crystal  system  theory  remark  reaction energy at infinite separation of the adsorbed species [eV]
reaction Ru(dmpd)2* + O* → Ru(CH3C(CH)CHC(CH2)CH3)(dmpd)* + OH* on Ru(0001)  dmpd: 2,4-dimethylpentadienyl  RPBE//rev-vdW-DF2  this method puts whole depositions too far uphill  -1.10
BHI* → BH* + I* on Mo(321)  -  optB88-vdW//rev-vdW-DF2  not checked against measurements  -1.56